formula  symmetry  case  theory  remark  result
PbSSeSn  R3m, No. 160  -  r²SCAN+rVV10  -  formation energy -0.58 eV per atom
barium chloride (BaCl₂)  -  thin (110)-oriented layer, thickness ~10 Å, Ca replacing the outermost Ba atoms  PBEsol+D3(BJ)  -  electron affinity 2.22 eV
Ru-Ir compound RuIr  P4/mmm, No. 123  -  DFT-LDA  doubtful  density of states within about 0.4 eV of the Fermi level 0.887 states/eV per atom
Na4Bi3SbSe8  R-3m  -  DFT (PBE)  -  energy of mixing from NaBiSe2 and NaSbSe2 in the Fd-3m structure 0.837 meV/atom; hole mass (harmonic mean over directions) 1.529 m_e
Al3InAs4  P-43m  -  PET-MAD-S 1.6 (machine-learned potential)  -  volume 24.2 Å³ per atom
Ag-Cu-Al compound AgCuAl₃  P3m1, No. 156  neutral copper on the silver site, calculated in a cell of 30 atoms  DFT-LDA  -  density of states within about 0.4 eV of the Fermi level 0.308 states/eV per atom
GeSiO4  Cmmm  (010) surface, 6.1 Å film  HSE06@PBE  -  ionization potential 9.34 eV
antiperovskite La3InN  Pm-3m  -  DFT (PBEsol)  -  formation energy -0.94 eV per atom
tantalum niobium oxide (TaNbO₅)  P2/m, No. 10  zirconium on the tantalum site, 1 of 4 replaced  BLYP  doubtful: it includes the strain energy of another functional's geometry  substitution energy 0.60 eV
tantalum titanium boride (TaTiB₂)  R3̄m, No. 166  -  AM05  -  density of states within about 0.2 eV of the Fermi level 0.370 states/eV per atom; mean Fermi velocity 6.486 10⁵ m/s
Li5Al4  C2/m  -  r²SCAN+rVV10  -  density of states within about 0.4 eV of the Fermi level 0.145 states/eV per atom
manganese titanium tin oxide (Mn₂TiSnO₆)  R3, No. 146  bismuth on the titanium site, 1 of 4 replaced  r2SCAN meta-GGA  -  calculated widest gap near the Fermi level 1.180 eV; calculated gap between filled and empty levels 0.063 eV
ScNb2VB4  Amm2  -  DFT (PBE)  -  elastic Debye temperature 782.7 K
zirconium titanium silicide (ZrTiSi₄)  C2/m, No. 12  (001) surface, 14.4 Å thick film  DFT (PBEsol)  -  density of states within about 0.2 eV of the Fermi level 0.253 states/eV per atom
TaW  -  (010) film, about 12 Å thick ({110} on the underlying cubic axes), with Ti for the outermost Ta  DFT (PBE)  -  mean distance to the nearest neighbour 2.735 Å; height between the outermost atoms 9.148 Å; distance from a replaced site to the nearest atom of the rest of the film 2.775 Å
Na2TaNbO6  P4/m  -  DFT (PBE)  -  formation energy -2.57 eV per atom
barium cadmium phosphide (BaCd₂P₂)  P3̄m1, No. 164  (101̄1) surface, 10.3 Å thick film  RPBE  -  electron affinity 2.47 eV
Pb₂SSe  R3̄m, No. 166  (112̄0) surface, 6.4 Å thick film  DFT (PBEsol)  -  work function 4.38 eV
potassium molybdenum oxide (K₂MoO₄)  P1̄, No. 2  barium on the potassium site (site 2 of 2), 1 of 8 replaced  DFT (PBEsol)  -  net spin moment of the cell 0.924 μB
magnesium zinc telluride (MgZnTe₂)  R3m, No. 160  (112̄0) surface, 4.4 Å thick film  PBE0@PBE  -  electron affinity 2.43 eV
calcium zirconium sulfide (CaZrS₃)  R32, No. 155  -  PET-MAD-S 1.6+D3(BJ) (machine-learned potential)  -  volume 23.5 Å³ per atom
cobalt nickel silicide (CoNi₂Si₆)  Immm, No. 71  -  DFT (PBEsol)  -  volume 12.7 Å³ per atom
rhodium manganese sulfide (RhMnS₄)  P2₁/c, No. 14  -  PET-OMat-S (machine-learned potential)  -  shear modulus (Hill average) 124.4 GPa; Young's modulus (Hill average) 295.4 GPa; Poisson's ratio (Hill average) 0.187; longitudinal speed of sound in a polycrystal 7.646 km/s; transverse speed of sound in a polycrystal 4.744 km/s; elastic Debye temperature 641.2 K
potassium vanadium hydride (KVH₃)  Pm3̄m, No. 221  chromium on the vanadium site, 1 of 8 replaced  RPBE  -  calculated widest gap near the Fermi level 0.415 eV; calculated gap between filled and empty levels 0.000 eV